Crystal, Symmetry, Case, Functional, Remark, Result
FeAu5, Cmmm, -, DFT (r2SCAN), -, formation energy 0.06 eV per atom
Cu2SnBr6, R-3, at 8 GPa, r²SCAN+D3(BJ)-ATM, -, volume 21.5 Å³ per atom
Li4Sr3SnGeN6, Cm, -, AM05, doubtful, direction-averaged hole mass m_h (harmonic mean) 1.353 m₀
In3AlN4, R3m, -, DFT (r2SCAN), without LO-TO splitting, maximum zone-center phonon frequency (no LO-TO splitting) 759 cm-1